First-principles data

Calculations on TiZrB<sub>4</sub> (space group Immm, #71) with r²SCAN yield a D<sub>calc</sub> of 5.33 g/cm³, a signed distance to the hull of all other phases (positive above) of 49 meV atom⁻¹, an atomisation energy per atom of 6.90 eV atom⁻¹ and a total density of states (TDOS) at E<sub>F</sub> of 0.11 per eV per atom.
Calculations on LaPtGaSi2 (space group I4mm) with r²SCAN yield a D<sub>calc</sub> of 8.03 g/cm³, an atomisation energy per atom of 5.24 eV atom⁻¹ and a total density of states (TDOS) at E<sub>F</sub> of 0.333 per eV per atom.
Calculations on K4TlI5 (space group C2221) with PBE yield a D<sub>calc</sub> of 3.58 g/cm³, a signed distance to the hull of all other phases (positive above) of 17 meV atom⁻¹ and an atomisation energy per atom of 2.53 eV atom⁻¹.
With r²SCAN, we obtain for PuCs<sub>2</sub>O<sub>4</sub> (space group I4/mmm, #139) a D<sub>calc</sub> of 6.68 g/cm³, a signed distance to the hull of all other phases (positive above) of -69 meV atom⁻¹ and an atomisation energy per atom of 4.74 eV atom⁻¹.
Calculations on Cu<sub>3</sub>KSe<sub>3</sub> (space group Fmmm, #69) with r2SCAN+rVV10 yield a D<sub>calc</sub> of 4.99 g/cm³, a signed distance to the hull of all other phases (positive above) of 11 meV atom⁻¹, an atomisation energy per atom of 3.56 eV atom⁻¹ and a total density of states (TDOS) at E<sub>F</sub> of 0.47 per eV per atom.
With r²SCAN, we obtain for WRe2Ni (space group Cmcm) a D<sub>calc</sub> of 18.34 g/cm³, a signed distance to the hull of all other phases (positive above) of 72 meV atom⁻¹, an atomisation energy per atom of 6.94 eV atom⁻¹ and a total density of states (TDOS) at E<sub>F</sub> of 0.75 per eV per atom.
With r2SCAN+rVV10, we obtain for Cr<sub>2</sub>AcLaO<sub>6</sub> (space group P4<sub>2</sub>/mnm, #136) a D<sub>calc</sub> of 7.94 g/cm³, a signed distance to the hull of all other phases (positive above) of 15 meV atom⁻¹ and an atomisation energy per atom of 6.51 eV atom⁻¹.
With LDA, we obtain for LaCuGa (space group Pnma) a D<sub>calc</sub> of 7.88 g/cm³ and a total density of states (TDOS) at E<sub>F</sub> of 0.63 per eV per atom.
Calculations on neodymium oxide (space group Pmmn, #59) with r²SCAN yield a D<sub>calc</sub> of 7.16 g/cm³. Experimentally, Nd2O3 (P-3m1) has a density of 7.31 g/cm³.
With r²SCAN, we obtain for RbKPbO3 (space group C2/c) a D<sub>calc</sub> of 5.32 g/cm³, a signed distance to the hull of all other phases (positive above) of 10 meV atom⁻¹ and an atomisation energy per atom of 3.52 eV atom⁻¹.
With PBE, we obtain for Ba2HfGeO6 (space group Fm-3m) a D<sub>calc</sub> of 7.67 g/cm³, a signed distance to the hull of all other phases (positive above) of 62 meV atom⁻¹ and an atomisation energy per atom of 6.00 eV atom⁻¹.
Calculations on Sn<sub>3</sub>ZnCa<sub>5</sub> (space group P6<sub>3</sub>/mcm, #193) with r²SCAN yield a D<sub>calc</sub> of 3.98 g/cm³, a signed distance to the hull of all other phases (positive above) of 90 meV atom⁻¹, an atomisation energy per atom of 3.02 eV atom⁻¹ and a total density of states (TDOS) at E<sub>F</sub> of 0.73 per eV per atom.
With r2SCAN+rVV10, we obtain for Cs2Sn2S5 (space group C2) a D<sub>calc</sub> of 3.98 g/cm³, a signed distance to the hull of all other phases (positive above) of 25 meV atom⁻¹ and an atomisation energy per atom of 3.57 eV atom⁻¹.
Calculations on NbMnBO<sub>5</sub> (space group C2/c, #15) with r2SCAN+U yield a D<sub>calc</sub> of 4.68 g/cm³.
With r²SCAN, we obtain for marcasite-type sodium superoxide a D<sub>calc</sub> of 2.31 g/cm³ and an atomisation energy per atom of 3.11 eV atom⁻¹. In the lab, it shows a density of 2.25 g/cm³ (marcasite type (III), below -77 C).
Calculations on WTaSe<sub>4</sub> (space group Pmma, #51) with r2SCAN+rVV10 yield a D<sub>calc</sub> of 8.79 g/cm³, a signed distance to the hull of all other phases (positive above) of 16 meV atom⁻¹, an atomisation energy per atom of 5.35 eV atom⁻¹ and a total density of states (TDOS) at E<sub>F</sub> of 0.39 per eV per atom. Experimentally, W0.50Ta0.50Se2 (alloy, CdCl2 type, R-3m) has a density of 8.999 g/cm³ (powder, X-ray density).
With r2SCAN+rVV10, we obtain for CuPdGaGeSe4 (space group I-4) a D<sub>calc</sub> of 5.81 g/cm³, a signed distance to the hull of all other phases (positive above) of 174 meV atom⁻¹, an atomisation energy per atom of 3.61 eV atom⁻¹ and a total density of states (TDOS) at E<sub>F</sub> of 0.02 per eV per atom.
Calculations on Ta<sub>2</sub>Pb<sub>5</sub>O<sub>8</sub>I<sub>4</sub> (space group P1, #1) with r2SCAN+rVV10 yield a D<sub>calc</sub> of 7.88 g/cm³ and an atomisation energy per atom of 5.01 eV atom⁻¹.
Calculations on Zn<sub>3</sub>Ni<sub>4</sub>Sc (space group P4/mmm, #123) with PBE yield a D<sub>calc</sub> of 7.63 g/cm³, a signed distance to the hull of all other phases (positive above) of 29 meV atom⁻¹, an atomisation energy per atom of 3.63 eV atom⁻¹ and a total density of states (TDOS) at E<sub>F</sub> of 0.57 per eV per atom.
Calculations on WVSe<sub>2</sub>Cl<sub>2</sub> (space group P3m1, #156) with r2SCAN+rVV10 yield a D<sub>calc</sub> of 6.19 g/cm³, a signed distance to the hull of all other phases (positive above) of 24 meV atom⁻¹ and an atomisation energy per atom of 4.73 eV atom⁻¹.
Calculations on Ru<sub>4</sub>EuSrGe<sub>4</sub> (space group P4/mmm, #123) with r²SCAN yield a D<sub>calc</sub> of 8.20 g/cm³, a signed distance to the hull of all other phases (positive above) of 2 meV atom⁻¹, an atomisation energy per atom of 5.04 eV atom⁻¹ and a total density of states (TDOS) at E<sub>F</sub> of 0.57 per eV per atom.
With r²SCAN, we obtain for Pd<sub>2</sub>YSi (space group Pnma, #62) a D<sub>calc</sub> of 7.82 g/cm³, a signed distance to the hull of all other phases (positive above) of -12 meV atom⁻¹, an atomisation energy per atom of 5.25 eV atom⁻¹ and a total density of states (TDOS) at E<sub>F</sub> of 0.36 per eV per atom.
Calculations on ZnLaSbO (space group P4/nmm, #129) with r²SCAN yield a D<sub>calc</sub> of 6.62 g/cm³, a signed distance to the hull of all other phases (positive above) of -80 meV atom⁻¹ and an atomisation energy per atom of 4.64 eV atom⁻¹.
With r2SCAN+rVV10, we obtain for Ti<sub>2</sub>HgN<sub>2</sub>Cl<sub>4</sub> (space group P2<sub>1</sub>/c, #14) a D<sub>calc</sub> of 4.27 g/cm³ and an atomisation energy per atom of 4.35 eV atom⁻¹.
With r2SCAN+U, we obtain for ReMnPb<sub>2</sub>O<sub>6</sub> (space group P2/c, #13) a D<sub>calc</sub> of 9.44 g/cm³ and a signed distance to the hull of all other phases (positive above) of 10 meV atom⁻¹.
With vdW-DF-cx, we obtain for ScBi<sub>2</sub>S<sub>4</sub>Br (space group C2/m, #12) a D<sub>calc</sub> of 6.01 g/cm³ and a signed distance to the hull of all other phases (positive above) of 0 meV atom⁻¹.
Calculations on Li3Mn2Sn2 (space group Cmmm) with r²SCAN yield a D<sub>calc</sub> of 2.87 g/cm³, a signed distance to the hull of all other phases (positive above) of 537 meV atom⁻¹, an atomisation energy per atom of 2.28 eV atom⁻¹ and a total density of states (TDOS) at E<sub>F</sub> of 0.50 per eV per atom.
With r²SCAN, we obtain for aluminum tantalate (space group Pnc2, #30) a D<sub>calc</sub> of 7.45 g/cm³, a signed distance to the hull of all other phases (positive above) of 40 meV atom⁻¹ and an atomisation energy per atom of 6.99 eV atom⁻¹. Measurements on AlTaO4 (alumotantite, Pbcn) find a density of 7.47 g/cm³.
Calculations on CoCuCs<sub>2</sub>S<sub>2</sub>Cl (space group I-4m2, #119) with r²SCAN yield a D<sub>calc</sub> of 4.52 g/cm³ and an atomisation energy per atom of 3.64 eV atom⁻¹.
Calculations on BeAu<sub>2</sub> (space group I4/mmm, #139) with r²SCAN yield a D<sub>calc</sub> of 15.55 g/cm³, a signed distance to the hull of all other phases (positive above) of -6 meV atom⁻¹, an atomisation energy per atom of 3.67 eV atom⁻¹ and a total density of states (TDOS) at E<sub>F</sub> of 0.23 per eV per atom.
With r2SCAN+rVV10, we obtain for AsSeI (space group P3m1) a D<sub>calc</sub> of 5.43 g/cm³, a signed distance to the hull of all other phases (positive above) of 38 meV atom⁻¹ and an atomisation energy per atom of 2.55 eV atom⁻¹.
With r²SCAN, we obtain for A15 trichromium silicide a D<sub>calc</sub> of 6.67 g/cm³, a signed distance to the hull of all other phases (positive above) of -17 meV atom⁻¹, an atomisation energy per atom of 3.94 eV atom⁻¹ and a total density of states (TDOS) at E<sub>F</sub> of 0.58 per eV per atom. In the lab, Cr3Si (Pm-3n) shows a density of 6430 kg/m³ (A15).